gaseous TeMe(OtBu), name: (tert-butoxo)(methyl)tellurium; CCSD(T)//ωB97X-D3(BJ) (remark: not checked against measurements); vertical ionization energy 7.80 eV; adiabatic ionization energy 7.50 eV; adiabatic electron affinity 0.52 eV; negative-ion vertical detachment energy 1.51 eV
gaseous MnCl3, name: manganese trichloride; r2SCAN-D4//ωB97X-D3(BJ) (remark: not checked against measurements; this method's vertical and adiabatic electronic energies are in an impossible order, so at least one is poor); vertical ionization energy 10.35 eV; adiabatic ionization energy (rearranged cation) 10.91 eV
gaseous ZrCl3(hfac), name: trichloro(hexafluoroacetylacetonato)zirconium; PBE0-D3(BJ)//ωB97X-D3(BJ) (remark: not checked against measurements); vertical ionization energy 10.46 eV; adiabatic ionization energy 9.95 eV; EA (vertical) 2.47 eV; adiabatic electron affinity 3.12 eV; negative-ion vertical detachment energy 3.75 eV
gaseous P(SiMe3)Cl2, name: dichloro(trimethylsilyl)phosphine; B2GP-PLYP-D3(BJ)//ωB97X-D3(BJ) (remark: not checked against measurements); vertical ionization energy 8.67 eV; adiabatic ionization energy 8.07 eV; adiabatic electron affinity 1.25 eV; negative-ion vertical detachment energy 3.17 eV
gaseous Pt(vtms)(CO)2, name: dicarbonyl(vinyltrimethylsilane)platinum; r2SCAN-D4//ωB97X-D3(BJ) (remark: not checked against measurements); vertical ionization energy 8.63 eV; adiabatic ionization energy 8.10 eV; EA (vertical) 0.52 eV; adiabatic electron affinity 0.78 eV; negative-ion vertical detachment energy 0.88 eV
gaseous GeMe3(NCO), name: (isocyanato)trimethylgermane; CCSD(T)//ωB97X-D3(BJ) (remark: not checked against measurements); vertical ionization energy 10.14 eV; adiabatic ionization energy 9.59 eV
gaseous CrCp(CO)(NO), name: carbonyl(cyclopentadienyl)(nitrosyl)chromium; r2SCAN-D4//ωB97X-D3(BJ) (remark: not checked against measurements); vertical ionization energy 7.36 eV; EA (vertical) 1.01 eV; adiabatic electron affinity 1.44 eV; negative-ion vertical detachment energy 1.52 eV
gaseous YCp2Br, name: bromobis(cyclopentadienyl)yttrium; ωB97M-V//ωB97X-D3(BJ) (remark: not checked against measurements); vertical ionization energy 8.50 eV; adiabatic ionization energy 8.18 eV; EA (vertical) 0.32 eV; adiabatic electron affinity 0.49 eV; negative-ion vertical detachment energy 0.50 eV
gaseous Ti(NHtBu)(OMe)3, name: (tert-butylamido)trimethoxotitanium; PBE0-D3(BJ)//ωB97X-D3(BJ) (remark: not checked against measurements); vertical ionization energy 8.00 eV; adiabatic ionization energy 7.21 eV; adiabatic electron affinity 0.38 eV; negative-ion vertical detachment energy 1.11 eV
gaseous MnMe(CO)4, name: tetracarbonyl(methyl)manganese; r2SCAN-D4//ωB97X-D3(BJ) (remark: not checked against measurements; this method's vertical and adiabatic electronic energies are in an impossible order, so at least one is poor); vertical ionization energy 8.69 eV
gaseous BMe2(hfac), name: (hexafluoroacetylacetonato)dimethylborane; B2GP-PLYP-D3(BJ)//ωB97X-D3(BJ) (remark: not checked against measurements); vertical ionization energy 9.94 eV; adiabatic ionization energy 9.06 eV; EA (vertical) 1.63 eV; adiabatic electron affinity 2.17 eV; negative-ion vertical detachment energy 2.59 eV
gaseous NbF3Cl2, name: dichlorotrifluoroniobium; CCSD(T)//ωB97X-D3(BJ) (remark: not checked against measurements); vertical ionization energy 12.63 eV; adiabatic ionization energy 10.99 eV; EA (vertical) 1.91 eV; adiabatic electron affinity 2.78 eV; negative-ion vertical detachment energy 3.30 eV
gaseous Sc(NH2)(OEt)2, name: amidodiethoxoscandium; r2SCAN-D4//ωB97X-D3(BJ) (remark: not checked against measurements); vertical ionization energy 8.29 eV; adiabatic ionization energy 7.98 eV; adiabatic electron affinity 0.33 eV; negative-ion vertical detachment energy 0.48 eV
gaseous Cu(hfac)2, name: bis(hexafluoroacetylacetonato)copper; PBE0-D3(BJ)//ωB97X-D3(BJ) (remark: not checked against measurements); vertical ionization energy 9.58 eV; adiabatic electron affinity 2.80 eV; negative-ion vertical detachment energy 3.91 eV
gaseous YCl2(OSiMe3), name: dichloro(trimethylsiloxo)yttrium; r2SCAN-D4//ωB97X-D3(BJ) (remark: not checked against measurements); vertical ionization energy 9.41 eV; adiabatic ionization energy 8.86 eV; EA (vertical) 1.16 eV; adiabatic electron affinity 1.27 eV; negative-ion vertical detachment energy 1.50 eV
gaseous AsH(NEt2)2, name: bis(diethylamino)arsine; B2GP-PLYP-D3(BJ)//ωB97X-D3(BJ) (remark: not checked against measurements); vertical ionization energy 7.59 eV; adiabatic ionization energy 7.08 eV